Calculated properties

compound, symmetry, case, theory, remark, result
gas-phase ion-pair formation e⁻ + CH2=CHCN → C2H3⁺ + CN⁻ + e⁻, -, parent molecule: acrylonitrile, CCSD(T)//ωB97X-D3(BJ), not checked against measurements, thermochemical threshold energy at 0 K 10.37 eV
Ir(111) with one fcc-bound O atom per four top-layer Ir atoms (2×2 periodicity), -, "surface Ir atom (bonded to 9 Ir, and to I of the adsorbate; 1.2 Å below the adsorbate-free surface's top heavy atom) beside intact adsorbed HI, surface concentration Γ = 0.98 nm⁻²", PBEsol ΔSCF on r2SCAN+rVV10 geometries, "its lab check passed, but had no case like this; at best metastable, as a reacted form is lower", "core-level Ir 4f7/2 binding energy (from the Fermi level, calibrated to one measured line) 60.40 eV; core-level Ir 4f7/2 binding-energy shift (relative to the substrate's own line) -0.41 eV"
the second transition state in the aqueous cleavage of the Si-O bond of Si(CH3)(OH)2-OSi(OH)3 (a cluster model of a low-k organosilicate) by F⁻, -, "3 further explicit waters, etchant at 1 mol/L, associative path; at this point: Si-O breaks", ωB97M-V/SMD//B3LYP-D4, -, Si-O Wiberg bond order (bond to the leaving group) 0.23; intrinsic atomic orbital charge on the central Si 1.84 e; intrinsic atomic orbital charge on the leaving O -1.04 e
wurtzite GaN, P63mc, "P on N's site, in its lowest form at each charge", DD-r2SCAN, not checked against measurements, transition level above valence band (+1/0) 0.41 eV; pressure coefficient of the transition level's height above the valence band (+1/0) 0 meV/GPa; pressure coefficient of the transition level's depth below the conduction band (+1/0) 38 meV/GPa